Simulation summary

ordered ZrS$_{0.5}$Se$_{1.5}$ in Pmn2$_{1}$, #31 / LDA / calculated band gap: 0.39 eV
MgScNiCu in F$\bar{4}$3m, #216, neutral Ni$_{Mg}$ defect, 32-atom cell, μ$_{i}$ = μ$_{i}$(pure element) / PET-OMat-S (machine-learned potential) / formation energy: 0.41 eV